DFT results

A neutral vacant hydrogen site (site 3 of 3) in MnC₆N₆H₈O₂ (#12) (simulation box of 46 atoms) was studied in r2SCAN, where its net μ$_{spin}$ per cell equals 11 Bohr magnetons and its max. atomic spin moment m$_{s}$ equals 4.385 Bohr magnetons.

A neutral sulfur-site vacancy (next to 2 Hf and 1 Ti) in HfTiS$_{4}$ (P2$_{1}$/m, monoclinic) (36-atom host supercell) was studied in N12, where its net μ$_{spin}$ per cell equals 0.002 Bohr magnetons and its max. atomic spin moment m$_{s}$ equals 0.001 Bohr magnetons.

Tin at the yttrium position in YAlO$_{3}$ perovskite (substituted fraction x = 1/8) was studied in r2SCAN, where its net μ$_{spin}$ per cell equals 1 Bohr magnetons and its max. atomic spin moment m$_{s}$ equals 0.245 Bohr magnetons.

Within PBEsol, indium at the zirconium position in Zr$_{3}$SnO$_{8}$ (P$\bar{4}$3m, cubic) (substituted fraction x = 1/12) is found to have a net μ$_{spin}$ per cell of 0.996 Bohr magnetons and a max. atomic spin moment m$_{s}$ of 0.043 Bohr magnetons.